First-principles data

- CoFe7 in Cmmm, #65: MACE-MPA-0 (machine-learned potential) B0 212 GPa
- Sc2InGaO6 in R3: MACE-MPA-0 (machine-learned potential) B0 162 GPa
- CuO in P63mc, #186: SevenNet-l3i5 (machine-learned potential) B0 125 GPa
- HfSn2SiO8 in P2, #3: SevenNet-0 (machine-learned potential) B0 198 GPa